First-principles data

crystal, space group, theory, result
AlB2N3, P3m1, DFT (LDA), density of states within about 0.4 eV of the Fermi level 0.196 states/eV per atom
Hf2ZrPb3O9, P4/mmm, rSCAN, calculated band gap 2.88 eV
IrMgBa2O6, Fm-3m, LAK, net magnetic moment 0.30 μB per atom
TaBiCa2O6, P4/mmm, DFT (PBE), formation energy -2.16 eV per atom